{"compound": "CaAlSi", "system": "(11-20) film, about 10 Å thick (on the ordered crystal's own axes), with Mg for the outermost Ca", "method": "PBE", "vacuum work function [eV]": 4.47}
{"compound": "orthorhombic Fe2Co", "space_group": "Fmmm", "system": "(001)-oriented surface, 6.0 Å thick", "method": "PBE", "vacuum work function [eV]": 4.73}
{"compound": "TiIrSi2", "space_group": "Pmn21", "system": "(100) surface, 5.9 Å film", "method": "PBE", "vacuum work function [eV]": 4.63}
{"compound": "4H-Ag", "space_group": "P63/mmc", "system": "(0001) surface, 16.5 Å film", "method": "MS2", "vacuum work function [eV]": 4.51, "expt.": "Ag (phase not stated): work function = 4.64 eV (one particular crystal face)"}
{"compound": "hexagonal ordered Hf0.5Zr0.5", "space_group": "P-6m2", "system": "(11-20)-oriented surface, 16.1 Å thick", "method": "LDA", "vacuum work function [eV]": 2.85}
{"compound": "titanium monosilicide (TiSi)", "system": "(100) thin film, roughly 11 Å in thickness, outermost Ti sites occupied by Ta", "method": "PBEsol", "vacuum work function [eV]": 3.98}
{"compound": "HfTiN", "space_group": "Cmmm", "system": "(010) surface, 14.9 Å film", "method": "rev-vdW-DF2", "vacuum work function [eV]": 3.66}
{"compound": "PtCo2Si6", "space_group": "Immm", "system": "(001) surface, 22.8 Å film", "method": "PBE", "vacuum work function [eV]": 4.87}
{"compound": "VNi2", "system": "(010) thin film, thickness t ≈ 7 Å", "method": "AM05", "vacuum work function [eV]": 3.99}
{"compound": "orthorhombic MnFe2Co", "space_group": "Imm2", "system": "(010)-oriented surface, 8.1 Å thick", "method": "PBE", "vacuum work function [eV]": 4.72}
{"compound": "hexagonal Y2Sc2Si3", "space_group": "P-6m2", "system": "(11-20)-oriented surface, 11.8 Å thick", "method": "PBE", "vacuum work function [eV]": 3.30}
{"compound": "rhombohedral Fe3Co2", "space_group": "R-3m", "system": "(0001)-oriented surface, 12.3 Å thick", "method": "PBE", "vacuum work function [eV]": 4.39}
{"compound": "orthorhombic Ti2WGe6", "space_group": "C222", "system": "(001)-oriented surface, 20.1 Å thick", "method": "PBEsol", "vacuum work function [eV]": 3.99}
{"compound": "IrPtGe2", "space_group": "Pmn21", "system": "(100) surface, 5.5 Å film", "method": "PBEsol", "vacuum work function [eV]": 4.78}
{"compound": "MoReS4", "space_group": "Pm", "system": "sheet, 1 layer", "method": "LDA", "vacuum work function [eV]": 4.74}
{"compound": "CsCl-type YCu", "system": "(110)-oriented surface, 12.1 Å thick", "method": "PW91", "vacuum work function [eV]": 2.69}